DFT results

r2SCAN+rVV10 gives the (20-1) surface of Cs3TaSb8 (C2) (remark: may be polar) a specific surface energy of 0.21 J/m².
hybrid DFT (HSE06) predicts that orthorhombic Rb2AuAs (#63) has a calculated smallest direct band-gap energy Eg,dir of 1.56 eV.
r2SCAN+rVV10 predicts that tetragonal Ni5SnTe2 (#139) has a shear modulus G of 37 GPa and a Young's modulus of 91 GPa.
r2SCAN+rVV10 predicts that Zn2AsP (P212121) has a calculated energy gap of 0.81 eV.
r2SCAN with the gap of HSE06, with independent particles predicts that Bi4Ti3O12 (Aea2) has a n_max at 633 nm of 2.50.
DFT (r2SCAN) predicts that orthorhombic Mo3O7F2 (#38) has a polarization-dependent reflectance difference (555 nm) of 24 points.
DFT (r2SCAN) predicts that monoclinic Pt2SnO6(11-1) surface (#14) has a vacuum work function of 6.88 eV.
r2SCAN+rVV10 predicts that GaAl4P5 (Cmc21) (temperature: 300, grain: 20) has a largest principal value of the r2SCAN BTE lattice thermal conductivity tensor at 300 K of 45.08 W/mK, an isotopically pure average lattice thermal conductivity at 300 K (r2SCAN, BTE) of 40.17 W/mK, a proportion of heat-carrying phonon scattering due to four-phonon interactions in an r2SCAN BTE calculation at 300 K of 6.0 %, a phonon MFP at 50% of cumulative κL at 300 K from the Boltzmann transport equation with r2SCAN of 490.2 nm, a r2SCAN phonon thermal conductivity in the a direction at 300 K from Boltzmann transport theory of 33.29 W/mK and a r2SCAN lattice thermal conductivity κL in the b direction at 300 K from the phonon Boltzmann equation of 40.52 W/mK.
r2SCAN+rVV10 predicts that Ag2In4Se7 (C2) has a density ρ of 5.59 g/cc, an energy relative to competing phases of 0 meV/atom and a cohesive energy of 3.33 eV/atom.
hybrid DFT (HSE06) predicts that rhombohedral Zn3InNS3 (#160) has an electron complexity factor (HSE06) of 0.9, a minimum eigenvalue of the electron effective mass tensor at the HSE06 level of 0.18 mₑ, a HSE06 conduction-band effective mass in the heavy-mass direction of 0.19 mₑ, a HSE06 minimum direct CB1–CB2 splitting near the CBM of 2.68 eV, an assured Nv*K* for electrons (HSE06) of 0.9 and an assured conduction-band density of states effective mass at the HSE06 level of 0.18 mₑ.
DFT (r2SCAN) gives trigonal Ti3W4Si4N13 (#164) a V/N of 10.3 A^3/atom.
r2SCAN+rVV10 gives tetragonal Ti2Co2SnTe(113) surface (#115) (nonmagnetic calculation) a specific surface energy of 2.23 J/m².
DFT (r2SCAN) gives rhombohedral Pd2Be3Si (#166) a shear modulus G of 85 GPa and a Young's modulus of 220 GPa.
DFT (r2SCAN) predicts that trigonal KLaAl4Si4 (#164) has an E_f of -0.28 eV/atom.
r2SCANh gives rhombohedral ScGaO3 (#148) a net magnetic moment μ of 0.00 μ_B/atom.
Boltzmann equation in r2SCAN gives HgHf2Zr3Ta2O16 (P1) (temperature: 300) a Tr(κL)/3 (r2SCAN, T = 300 K) of 4.26 W/mK, a minimum over directions of the lattice thermal conductivity κl at 300 K from r2SCAN Boltzmann transport of 3.66 W/mK, a ratio of largest to smallest principal lattice thermal conductivity at 300 K from the phonon Boltzmann equation at the r²SCAN level of 1.30, a mean fractional phonon linewidth ⟨Γ/ω⟩ at T = 300 K from r²SCAN of 2.3 % and a coherence fraction κC/(κP + κC) at 300 K from r2SCAN BTE calculations of 15.81 %.